Calculated properties

HSE06 on r²SCAN+rVV10 geometries predicts that an isolated slab with 2 metal-atom layers built from bulk P21/c HfO2 in the (111) orientation (F substituted for O at 2 F per O, 4 O replaced per 49 Å² on each face) (remark: not checked against measurements; it may have no barrier to the lower form; only metastable) has a surface energy σ (mean of both faces, relative to the crystal and free HF and H2O at 0 K) of -0.63 J m-2, a ΔE vs. bulk m-phase (P21/c) and free HF and H2O at 0 K of -478.4 meV per cation, a formation energy of the F-substituted slab from the clean slab and HF with loss of H2O, per O replaced by 2 F (negative if favourable) of -1.479 eV, an absolute value of the vacuum-level discontinuity across the film of 0.00 eV and a change in ionization potential relative to the bare film (from the bulk VBM, averaged over both surfaces) of 2.98 eV.
PBEsol on r²SCAN+rVV10 geometries predicts that a free-standing (001) film of 6 cation layers cut from monoclinic (P21/c) Hf0.5Zr0.5O2 (Hf and Zr in alternate planes, at -1.5% biaxial strain, bare) (remark: not checked against measurements) has a surface energy σ (mean of both faces, relative to the equally strained crystal) of 1.56 J m-2, an energy above the unstrained bulk P21/c phase of 437.2 meV per cation, an energy of the equally strained parent crystal relative to the unstrained bulk monoclinic (P21/c) phase of 17.8 meV per cation and an absolute value of the vacuum-level discontinuity across the film of 0.11 eV.
r²SCAN+rVV10 gives an unsupported (11-20) slab of corundum-type α-Al2O3 (space group R-3c) containing 6 cation layers (both surfaces with 2 × (2 F in place of one O) per 36 Å² cell each, indexed to a 4.8 Å × 4.8 Å × 13.0 Å cell) (remark: not checked against measurements) a surface energy σ (mean of both faces, relative to the crystal and free HF and H2O at 0 K) of 0.08 J m-2, an energy relative to the bulk α (corundum, R-3c) phase and free HF and H2O at 0 K of 14.1 meV per cation, a formation energy of the F-substituted slab from the clean slab and HF with loss of H2O, per O replaced by 2 F (negative if favourable) of -2.726 eV, an absolute value of the vacuum-level discontinuity across the film of 0.00 eV and a change in ionization potential relative to the bare film (from the bulk VBM, averaged over both surfaces) of 0.81 eV.
one-shot HSE06 on r²SCAN+rVV10 orbitals and geometries gives an isolated TiO2(112) slab of 6 cation layers cleaved from bulk anatase (I41/amd) (H2O coverage of 3 per 29 Å² on each side) (remark: the same calculation in r2SCAN+rVV10 missed its lab check) a surface energy σ (mean of both faces, relative to the crystal and free H2O at 0 K) of -0.46 J m-2 and an E_ads per H2O on the clean slab (negative if exothermic) of -0.800 eV.
r²SCAN on r²SCAN+rVV10 geometries predicts that an isolated slab with 6 metal-atom layers built from bulk P21/c ZrO2 in the (100) orientation (added O coverage of 1 per 28 Å² on each face, bound as peroxide) (remark: not checked against measurements) has a surface energy σ (mean of both faces, relative to the crystal and free O2 at 0 K) of 1.99 J m-2, an energy above the monoclinic bulk (space group P21/c), with O2 referenced to the free molecule at 0 K of 573.1 meV per cation, a ΔE per O added as peroxide (from bare film + O2, ΔE < 0 favourable) of 0.446 eV and an absolute value of the vacuum-level discontinuity across the film of 0.00 eV.
RPBE on rescaled PBEsol geometries predicts that the (553) facet of cubic TiN (Fm-3m) (unreconstructed stepped surface with N-terminated (111) terraces, edge termination favoured by PBEsol at midpoint chemical potentials, minimum coordination number 3 (on N), N-deficient by 0.67 atoms per period vs. bulk and terraces) (remark: not checked against measurements; a single point with large forces left, so relaxing it would change the energy) has a surface energy σ (chemical potentials midway between the pure elements' limits) of 2.63 J m-2.
optB88-vdW//rev-vdW-DF2 gives the (10-10) facet of hexagonal TaSi2 (P6422) (outer planes as cut: Si2/Si/Ta2/Si at depths of 0.0/0.7/1.4/2.2 Å) (remark: not checked against measurements) a surface energy σ (at mid-range chemical potentials) of 2.03 J m-2.
rev-vdW-DF2 predicts that the (111) surface of TiSi (Pnma) (outer planes as cut: Si/Si/Ti/Si at depths of 0.0/0.3/1.0/1.1 Å, axes: 6.5 × 3.6 × 5.0 Å) (remark: not checked against measurements) has a surface energy σ (at mid-range chemical potentials) of 2.01 J m-2, a surface energy σ (Si-poor limit) of 2.09 J m-2 and a surface energy σ (Si-rich limit) of 1.93 J m-2.
rev-vdW-DF2 gives the (01-11) facet of trigonal Ni2Al3 (P-3m1) (outer planes as cut: Al/Ni/Al/Ni at depths of 0.0/0.4/0.9/1.4 Å, axes: 4.0 × 4.0 × 4.9 Å) (remark: not checked against measurements) a surface energy σ of 1.79 J m-2.
rev-vdW-DF2 predicts that the (311) facet of cubic PtAl2 (Fm-3m) (outer planes as cut: Al/Pt/Al/Al at depths of 0.0/0.4/0.9/1.8 Å) (remark: not checked against measurements; the surface reconstructs far from this termination) has a surface energy σ of 1.56 J m-2.
rev-vdW-DF2 gives the (10-11) surface of VSi2 (P6222) (outer planes as cut: VSi/Si/Si2/Si at depths of 0.0/0.5/1.1/1.7 Å) (remark: not checked against measurements) a surface energy σ (at mid-range chemical potentials) of 2.42 J m-2, a surface energy σ (Si-poor limit) of 2.49 J m-2 and a surface energy σ (Si-rich limit) of 2.35 J m-2.